Computed values

* tungsten silicide WSi2 (I4/mmm), freestanding 0.46-nm-diameter nanowire oriented along the [100] direction, 4 atoms per unit cell, composition W2Si2: PBEsol on rescaled r2SCAN geometries (remark: the relaxation wasn't fully converged; functionals differ widely on its moments) largest atomic magnetic moment 0.00 μB
* Co (P6_3/mmc), freestanding 0.87-nm-diameter nanowire oriented along the [2-1-10] direction, 14 atoms/cell: RPBE on rescaled PBEsol geometries largest atomic magnetic moment 1.84 μB, lowest atomic magnetic moment (negative if opposed to the largest) 1.66 μB, net sum of the atomic magnetic moments (per 14-atom cell) 24.82 μB
* Nb (Im-3m), freestanding 0.57-nm-diameter nanowire oriented along the [111] direction, 4 atoms/cell: r2SCAN meta-GGA (remark: magnetic here, unlike the bulk, perhaps spuriously) largest atomic magnetic moment 0.24 μB, lowest atomic magnetic moment (negative if opposed to the largest) 0.23 μB, net sum of the atomic magnetic moments (per 4-atom cell) 0.94 μB
* intermetallic RuAl (Pm-3m), freestanding 0.58-nm-diameter nanowire oriented along the [100] direction, 6 atoms per unit cell, composition Al3Ru3: r2SCAN meta-GGA (remark: magnetic here, unlike the bulk, perhaps spuriously) largest atomic magnetic moment 0.59 μB, lowest atomic magnetic moment (negative if opposed to the largest) -0.03 μB, net sum of the atomic magnetic moments (per 6-atom cell) 1.59 μB
* tantalum nitride TaN (P-6m2), freestanding 1.17-nm-thick (11-20)-oriented thin film, 8 ML thick: PBEsol on rescaled r2SCAN geometries (remark: functionals differ widely on its moments) largest atomic magnetic moment 0.17 μB, lowest atomic magnetic moment (negative if opposed to the largest) 0.00 μB, net sum of the atomic magnetic moments (per 16-atom cell) 0.38 μB
* niobium phosphide NbP (I4_1md), freestanding 1.21-nm-diameter nanowire oriented along the [100] direction, 24 atoms per unit cell, composition Nb12P12: PBEsol on rescaled r2SCAN geometries largest atomic magnetic moment 0.48 μB, lowest atomic magnetic moment (negative if opposed to the largest) -0.11 μB, net sum of the atomic magnetic moments (per 24-atom cell) 1.14 μB
* Ru (P6_3/mmc), freestanding 0.47-nm-diameter nanowire oriented along the [10-10] direction, 6 atoms/cell: PBEsol on rescaled r2SCAN geometries largest atomic magnetic moment 0.69 μB, lowest atomic magnetic moment (negative if opposed to the largest) 0.05 μB, net sum of the atomic magnetic moments (per 6-atom cell) 2.86 μB
* Os (P6_3/mmc), freestanding 1.5-nm-diameter nanowire oriented along the [0001] direction, 54 atoms/cell: RPBE on rescaled r2SCAN geometries (remark: functionals differ widely on its moments) largest atomic magnetic moment 0.52 μB, lowest atomic magnetic moment (negative if opposed to the largest) -0.32 μB, net sum of the atomic magnetic moments (per 54-atom cell) 5.04 μB